Y2TiAlN (P4/mmm) / r2SCAN / closest Ti–N contact distance: 2.04 Å / closest Y–N contact distance: 2.44 Å / closest Y–Al contact distance: 3.18 Å
Sc6CoP2 (P-62m) / r2SCAN (remark: metallic, and in good metals electrons carry most of the heat) / B/G ratio: 1.78 / longitudinal acoustic velocity: 6.44 km s⁻¹ / transverse acoustic velocity: 3.65 km s⁻¹ / average acoustic velocity: 4.06 km s⁻¹ / θD: 454 K / glass limit of κ_lat: 1.1 W/m-K
La2MgAu4Sn3 (P-4m2) / r2SCAN / unscreened Drude ħω_p: 4.17 eV / lowest bare plasma energy over all polarisations: 3.91 eV / ħω of the lowest plasmon: 11.82 eV / absorptance averaged over the solar spectrum in the opaque limit: 44 % / visible transmittance T_vis at a film thickness of 10 nm: 25 % / width of the hyperbolic region: 0.00 eV
HfZnGa2 (P4/mmm) / r2SCAN (remark: metallic, and in good metals electrons carry most of the heat) / electronic thermal conductivity from the Wiedemann–Franz law at 300 K: 87 W/m-K / B/G ratio: 1.62 / longitudinal acoustic velocity: 4.63 km s⁻¹ / transverse acoustic velocity: 2.70 km s⁻¹ / average acoustic velocity: 2.99 km s⁻¹ / θD: 352 K / glass limit of κ_lat: 0.87 W/m-K
TlCoMnSe3 (P21/m) / r2SCAN / orbital-resolved DOS at EF for Tl 6s (eV⁻¹ per Tl atom): 0.017 / orbital-resolved DOS at EF for Tl 6p (eV⁻¹ per Tl atom): 0.075 / orbital-resolved DOS at EF for Co 3d (eV⁻¹ per Co atom): 0.18 / orbital-resolved DOS at EF for Mn 3d (eV⁻¹ per Mn atom): 0.17 / orbital-resolved DOS at EF for Se 4p (eV⁻¹ per Se atom): 0.15
LaNiAgGa2 (P4/nmm) / r2SCAN / R(450 nm): 47 % / R(550 nm): 56 % / R(633 nm): 62 % / R(650 nm): 62 %
Y3GaS (Cmcm) / r²SCAN+rVV10 / electron occupation of the 4d subshell per yttrium atom: 2.0 / barycentre of the filled part of the Y 4d band referenced to the Fermi energy: -2.09 eV / electron occupation of the 4s subshell per gallium atom: 1.2 / barycentre of the filled part of the Ga 4s band referenced to the Fermi energy: -6.11 eV / electron occupation of the 4p subshell per gallium atom: 2.6 / barycentre of the filled part of the Ga 4p band referenced to the Fermi energy: -1.52 eV
Pd6Cu5Sb (Cmmm), 121Sb Mössbauer spectrum / r2SCAN / isomeric shift of Sb referred to InSb: 1.96 mm/s / Sb quadrupole coupling constant: 3.09 mm/s / Vzz(Sb): -7.05 ×10²¹ V/m² / antimony electric field gradient (EFG) asymmetry parameter: 0.11
Zr4MnZn3 (P4/mmm) / r2SCAN / lightness (L*): 77 / CIELAB a*: 1 / b* (CIELAB color): 1 / CIELAB chroma: 1
Bi2FePd3O8 (P-1) / r²SCAN+U / shear elastic modulus: 59.8 GPa / Young's modulus of elasticity: 151 GPa / transverse contraction ratio: 0.26 / ρ_calc: 8.64 g/cc / bulk modulus B: 99.2 GPa / Ranganathan–Ostoja-Starzewski anisotropy index: 0.67
MgTi3N (Cmcm) / r2SCAN / Vzz(Mg): 1.62 ×10²¹ V/m² / magnesium electric field gradient (EFG) asymmetry parameter: 0.70 / absolute value of eQV_zz/h at the magnesium nucleus: 7.80 MHz / max. NQR freq. (Mg): 2.17 MHz / Vzz(N): 0.85 ×10²¹ V/m² / nitrogen electric field gradient (EFG) asymmetry parameter: 0.28
CsMnSeBr6 (P1) / HSE06 / largest unsigned sphere-projected magnetic moment among manganese sites: 4.37 μB / largest unsigned sphere-projected magnetic moment among selenium sites: 0.35 μB / largest unsigned sphere-projected magnetic moment among bromine sites: 0.12 μB
Cu3TeS4 (Pmn2_1) / r2SCAN / small-sphere absorption in water over the 400–700 nm range: 22 μm²/μm³ / small-sphere absorption in water over the 700–1350 nm range: 4.8 μm²/μm³
RaSrMnAmO6 (F-43m) / r²SCAN+U / Vzz(Ra): 1.03 ×10²¹ V/m² / radium electric field gradient (EFG) asymmetry parameter: 0.00 / Vzz(Sr): 0.25 ×10²¹ V/m² / strontium electric field gradient (EFG) asymmetry parameter: 0.00 / absolute value of eQV_zz/h at the strontium nucleus: 1.86 MHz / max. NQR freq. (Sr): 0.310 MHz
AgSeO4 (C2/c) / r²SCAN shifted to the HSE06 gap / refractive index n along [010] at λ = 589 nm: 1.89 / n (λ = 589 nm, E at 34° to a): 2.10 / refractive index at 589 nm at 28° to the c axis: 2.20
Rb2K2ZnBi2 (R-3m) / r²SCAN shifted to the HSE06 gap + SOC / refractive index perpendicular to the c axis at 589 nm: 2.73 / refractive index along the c axis at 589 nm: 3.64